Simulation summary

## V3B2 in P4/mbm, #127
r²SCAN results
cell parameter a: 5.701 angstrom
cell parameter along the c axis: 3.006 angstrom
lab value: a = 5.746, c = 3.032 Å

## Hf2CrN3 in Immm, #71, neutral interstitial H atom (H_{i}), 30-atom cell, from the pure elements
optB88-vdW results
remark: doubtful: it includes the strain energy of another functional's geometry
E_form: 1.8 eV

## ScZrPd6 in P4/mmm, #123, Ti-for-Zr substitution (Ti_{Zr}), 1 in 4
OFR2 results
substitutional energy: 0.8 eV

## GdPtP in P-6m2, #187, (11-20) facet, 8.2 Å film
HSE results
theoretical E_gap: 0.0 eV

## Hf6GaBi2 in P-62m, #189, (10-10) facet, 6.6 Å film
HSE12s results
WF: 3.9 eV

## FeCoSi in P-62m, (10-10) surface, 5.1 Å film
HISS results
average DOS within approximately ±0.2 eV of the Fermi level: 0.194 states/eV per atom
spin polarisation of the electronic states near the Fermi level: 61.81 %
largest on-site spin moment: 3.048 μB

## NbW3Mo in Fmm2, #42
r²SCAN results
average DOS within approximately ±0.2 eV of the Fermi level: 0.414 states/eV per atom

## HfPtGe in Pnma, neutral H interstitial, 24-atom cell, from the pure elements
WC results
remark: doubtful: it includes the strain energy of another functional's geometry
E_form: 0.3 eV

## hexagonal NbB2
rVV10 results
average DOS within approximately ±0.4 eV of the Fermi level: 0.335 states/eV per atom

## In5Ga3Se5S3 in P3m1, #156, Hg-for-Ga substitution (Hg_{Ga}) (site 2 of 3), 11.1% Hg
HSE06+D3(BJ) results
remark: doubtful
total spin moment per cell: 1 μB

## Cd2Zn4S5Se in Cm, neutral Se interstitial, 36-atom cell, from the pure elements
MS0 results
remark: doubtful: it includes the strain energy of another functional's geometry
E_form: 1.8 eV

## VWRu6 in P-6m2, #187, neutral Ru monovacancy (v_{Ru}) (site 1 of 2), 24-atom cell
r²SCAN results
average DOS within approximately ±0.4 eV of the Fermi level: 1.005 states/eV per atom

## TlFeSe2 in C2/m, (100) surface, 10.3 Å film
r²SCAN results
remark: not the ground state; doubtful
γ_surf: 0.2 J/m²

## AcCN2F in P21/m, #11, (0 1 0) facet, 8.2 Å film
HSE results
E_vac − E_CBM: 1.0 eV

## TaMoSe4 in Pmma, #51
OFR2 results
theoretical E_gap: 0.0 eV

## LaPd2SbP in Cmme, #67, Li-for-Pd substitution (Li_{Pd}) (5-fold site), 1 in 12
r²SCAN results
average DOS within approximately ±0.4 eV of the Fermi level: 0.400 states/eV per atom

## Pd2Cu7 in P-31m, #162, (11-20) facet, 6.8 Å film
BEEF-vdW results
average DOS within approximately ±0.2 eV of the Fermi level: 0.392 states/eV per atom

## BaMgAg2In2 in P-3m1, #164, Pb-for-In substitution (Pb_{In}), 25% Pb
r2SCAN+SOC results
average DOS within approximately ±0.4 eV of the Fermi level: 0.444 states/eV per atom

## Cu4Al3 in R3m
HSE results
average DOS within approximately ±0.2 eV of the Fermi level: 0.203 states/eV per atom

## CdZn2O3 in Pm
HSE results
theoretical largest energy gap near the Fermi level: 1.706 eV
theoretical highest occupied to lowest unoccupied eigenvalue gap: 1.706 eV

## Sr2CdO3 in Imm2, neutral Cd vacancy, 30-atom cell, from the pure elements
r²SCAN results
E_form: 3.9 eV

## ZrNiInSe3 in Cmcm, #63, Co-for-Ni substitution (Co_{Ni}), 1 in 6
r2SCAN+rVV10 results
remark: doubtful: it includes the strain energy of another functional's geometry
substitutional energy: 0.1 eV

## MoAs2 in C2/m, #12
r2SCAN+SOC results
average DOS within approximately ±0.4 eV of the Fermi level: 0.363 states/eV per atom

## Ba4AgGe in C2/c, #15, (0 0 1) facet, 12.3 Å film
rev-vdW-DF2 results
average DOS within approximately ±0.2 eV of the Fermi level: 1.063 states/eV per atom